Compound  System  Functional  Remark  Log10 of the uptake rate on Cu(111) over that on HfO2 (150 °C)  Log10 of the uptake rate on Cu(111) over that on HfO2 (250 °C)  Log10 of the uptake rate on Cu(111) over that on HfO2 (350 °C)
clean Cu(111) vs. amorphous HfO₂ with 6.7 OH/nm²  initial uptake of (cyclopentadienyl)tris(dimethylamido)hafnium after the inhibitor diethyl sulfide (100 Pa; a full layer wherever it stays), under 10 Pa of precursor  transition-state theory on optB88-vdW//r²SCAN+rVV10 (no better than guessing on published processes)  r2SCAN+rVV10 missed its lab check on sticking probabilities; first steps on ideal surfaces, not a film's selectivity; one patch of a glass that a learned potential made; this approach missed its lab check on selectivity; uptake on Cu(111) is rough  -0.1  -0.8  -1.6